DFT results

tetragonal tungsten boride W₃B₂ in No. 141 by r2SCAN => bulk modulus B0 350 GPa